{"formula": "Si-O bond breaking by H2O in the water-solvated Si(OH)3-OSiH3 cluster model of SiO2", "case": "2 further explicit waters, in pure water, an alternative to the lowest path found, associative path", "xc": "r²SCAN-D4/SMD//B3LYP-D4", "remark": "this method missed its lab check", "Gibbs free energy barrier at 25 °C (largest rise from the reactants or any preceding minimum) [kJ/mol]": 80.3}